Computed values

When CoCu2Ga7 (space group P4/mnc) is calculated with DFT (r2SCAN), the modulus of rigidity is 42 GPa and the modulus of elasticity in tension is 113 GPa.